First-principles data

compound; space group; system; functional; remark; result
monoclinic gallia; -; pair made of a Li dopant on a Ga site and a Hf dopant on a Ga site, charge 0, spin 1/2, on the Ga site with 6 O at a mean 2.00 Å and the Ga site with 6 O at a mean 2.00 Å, about C1 symmetry, nucleus: O with 2 Ga at 1.90 to 2.06 Å and 1 Li at 2.13 Å, with the most spin; HSE06 hybrid DFT; -; "Fermi contact hyperfine coupling a_iso of ¹⁷O -50.6 MHz; A_dip(¹⁷O) (A∥ = A_iso + 2A_dip) -132 MHz; ¹⁷O NQCC -14.4 MHz; asymmetry parameter η 0.50; Voronoi spin population of the atom 0.895 electrons; site-projected net spin of s character (PAW sphere) 0.013 electrons"
HfZrO4 (hafnium zirconate); Pc; pair made of a N dopant on an O site and a N dopant on an O site, polar orthorhombic phase, Hf and Zr in alternate (001) planes, charge +3, spin 1/2, on the O site with 2 Hf and 1 Zr at a mean 2.11 Å and the O site with 2 Hf and 2 Zr at a mean 2.19 Å, about C1 symmetry, nucleus: O with 1 Hf at 2.01 Å and 2 Zr at 2.05 to 2.13 Å, 2.89 Å from the atom with the most spin; r2SCAN on HSE06 geometries; in a test radical the isotropic part was over 25% off the all-electron value; "Fermi contact hyperfine coupling a_iso of ¹⁷O -7.40 MHz; A_dip(¹⁷O) (A∥ = A_iso + 2A_dip) -2.70 MHz"
tetragonal rutile stannic oxide; -; Zn dopant on a Sn site, charge -1, spin 1/2, about Cs symmetry, nucleus: O with 2 Sn at 2.13 to 2.16 Å and 1 Zn at 2.28 Å, with the most spin; PBEsol on HSE06 geometries; -; "Fermi contact hyperfine coupling a_iso of ¹⁷O -18.4 MHz; A_dip(¹⁷O) (A∥ = A_iso + 2A_dip) -71.4 MHz; ¹⁷O NQCC -4.33 MHz; Voronoi spin population of the atom 0.503 electrons"
m-hafnium dioxide; -; pair made of a Nb dopant on a Hf site and a C dopant on an O site, charge 0, spin 1/2, on the O site with 4 Hf at a mean 2.20 Å, about C1 symmetry, nucleus: O with 3 Hf at 2.12 to 2.26 Å and 1 Nb at 2.30 Å, 2.61 Å from the atom with the most spin; HSE06 hybrid DFT; this charge is never the stable one; "Fermi contact hyperfine coupling a_iso of ¹⁷O -16.0 MHz; A_dip(¹⁷O) (A∥ = A_iso + 2A_dip) -4.75 MHz; ¹⁷O NQCC -1.51 MHz; asymmetry parameter η 0.49; Voronoi spin population of the atom 0.030 electrons; site-projected net spin of s character (PAW sphere) 0.002 electrons"
sapphire (aluminium oxide); -; Pt interstitial, charge +1, spin 1/2, about C1 symmetry, nucleus: O with 4 Al at 1.86 to 1.99 Å, 2.48 Å from the atom with the most spin; r2SCAN on HSE06 geometries; in a test radical the isotropic part was over 25% off the all-electron value; "Fermi contact hyperfine coupling a_iso of ¹⁷O 9.29 MHz; A_dip(¹⁷O) (A∥ = A_iso + 2A_dip) 1.12 MHz"
monoclinic zirconium oxide; P2_1/c; pair made of an O vacancy defect and a Sc dopant on a Zr site, charge 0, spin 1/2, on the O site with 3 Zr at a mean 2.09 Å, about C1 symmetry, nucleus: O with 3 Zr at 2.11 to 2.30 Å and 1 Sc at 2.22 Å, 4.44 Å from the atom with the most spin; r2SCAN on HSE06 geometries; in a test radical the isotropic part was over 25% off the all-electron value; "Fermi contact hyperfine coupling a_iso of ¹⁷O -9.98 MHz; A_dip(¹⁷O) (A∥ = A_iso + 2A_dip) -3.87 MHz"
tetragonal HfSiO4 (hafnium orthosilicate); I4_1/amd; Cu dopant on a Hf site, charge -2, spin 1/2, about C2v symmetry, nucleus: O with 1 Si at 1.61 Å, 1 Cu at 2.11 Å and 1 Hf at 2.17 Å, 2.11 Å from the atom with the most spin, mean of 2 alike; DD-PBE0 on HSE06 geometries; -; "Fermi contact hyperfine coupling a_iso of ¹⁷O -32.8 MHz; A_dip(¹⁷O) (A∥ = A_iso + 2A_dip) -5.12 MHz; Voronoi spin population of the atom 0.026 electrons"
quartz (silicon dioxide); P3_221; pair made of the O self-interstitial and a Hf dopant on a Si site, charge +2, spin 1, about C1 symmetry, nucleus: O with 1 Si at 1.62 Å and 1 Hf at 1.93 Å, 2.57 Å from the atom with the most spin; HSE06 hybrid DFT; -; "Fermi contact hyperfine coupling a_iso of ¹⁷O -4.93 MHz; A_dip(¹⁷O) (A∥ = A_iso + 2A_dip) -2.75 MHz; ¹⁷O NQCC -3.30 MHz; asymmetry parameter η 0.09; Voronoi spin population of the atom 0.029 electrons; site-projected net spin of s character (PAW sphere) 0.001 electrons"
cubic yttrium(III) oxide; -; pair made of a N dopant on an O site and a Ge dopant on an Y site, charge -1, spin 1/2, on the Y site with 6 O at a mean 2.28 Å, about C1 symmetry, nucleus: O with 1 Ge at 1.91 Å and 3 Y at 2.32 to 2.40 Å, 1.91 Å from the atom with the most spin; PBEsol on HSE06 geometries; this charge is never the stable one; "Fermi contact hyperfine coupling a_iso of ¹⁷O -56.7 MHz; A_dip(¹⁷O) (A∥ = A_iso + 2A_dip) -11.8 MHz; ¹⁷O NQCC -3.94 MHz; Voronoi spin population of the atom 0.080 electrons"
tetragonal germanium oxide; -; Cu dopant on a Ge site, charge +1, spin 2, about C2v symmetry, nucleus: O with 3 Ge at 1.87 to 1.90 Å, 4.34 Å from the atom with the most spin, mean of 2 alike; DD-PBE0 on HSE06 geometries; -; "Fermi contact hyperfine coupling a_iso of ¹⁷O -1.64 MHz; A_dip(¹⁷O) (A∥ = A_iso + 2A_dip) -0.84 MHz; ¹⁷O NQCC 8.14 MHz; Voronoi spin population of the atom 0.017 electrons"
cubic MgO (magnesia); Fm-3m; pair made of a Ti dopant on a Mg site and a B dopant on a Mg site, charge +2, spin 1/2, about C1 symmetry, nucleus: O with 1 Ti at 2.09 Å and 5 Mg at 2.11 to 2.12 Å, 2.09 Å from the atom with the most spin; PBEsol on HSE06 geometries; -; "Fermi contact hyperfine coupling a_iso of ¹⁷O 2.19 MHz; A_dip(¹⁷O) (A∥ = A_iso + 2A_dip) -4.38 MHz; ¹⁷O NQCC 0.90 MHz; Voronoi spin population of the atom 0.033 electrons"
anatase (titania); -; pair made of a H interstitial and a Mg dopant on a Ti site, charge 0, spin 1/2, about Cs symmetry, nucleus: O with 3 Ti at 1.93 to 1.99 Å, 2.71 Å from the atom with the most spin, mean of 2 alike; PBEsol on HSE06 geometries; this charge is never the stable one; "Fermi contact hyperfine coupling a_iso of ¹⁷O -7.47 MHz; A_dip(¹⁷O) (A∥ = A_iso + 2A_dip) -9.93 MHz; ¹⁷O NQCC -1.07 MHz; Voronoi spin population of the atom 0.063 electrons"
antiferrodistortive strontium titanium oxide; -; Os dopant on a Ti site, charge 0, spin 1, about C1 symmetry, nucleus: O with 1 Ti at 1.89 Å, 1 Os at 2.00 Å and 2 Sr at 2.69 to 2.70 Å, 2.0 Å from the atom with the most spin; HSE06 hybrid DFT; some of the distortion may be the host's own; "Fermi contact hyperfine coupling a_iso of ¹⁷O 0.07 MHz; A_dip(¹⁷O) (A∥ = A_iso + 2A_dip) -2.78 MHz; ¹⁷O NQCC -3.64 MHz; asymmetry parameter η 0.16; Voronoi spin population of the atom 0.046 electrons; PAW-sphere p spin population of the atom 0.023 electrons"
B4 zinc(II) oxide; -; Mo dopant on a Zn site, charge +3, spin 1/2, about Cs symmetry, nucleus: O with 3 Zn at 1.95 to 1.98 Å and 1 Mo at 2.16 Å, 2.16 Å from the atom with the most spin; PBEsol on HSE06 geometries; -; "Fermi contact hyperfine coupling a_iso of ¹⁷O 1.69 MHz; A_dip(¹⁷O) (A∥ = A_iso + 2A_dip) -1.61 MHz; Voronoi spin population of the atom 0.018 electrons"